Simulation summary

## YAG (Y3Al5O12) [Ia-3d], Cr on Al's site, site 16a at 0 0 0
r²SCAN with HSE06 band edges results
zero-phonon line (ZPL) for electron capture at q = +1: 4.21 eV
reorganisation energy λ for electron capture by a centre of charge +1: 0.98 eV
⟨ħω⟩ (e⁻ capture, initial q = +1): 86 meV
lower-bound Huang-Rhys factor for capture of an electron by the defect with charge +1: 11.4
classical ΔE_b for nonradiative electron capture at charge +1: 2.65 eV
free-to-bound emission peak (radiative electron capture, initial q = +1): 3.22 eV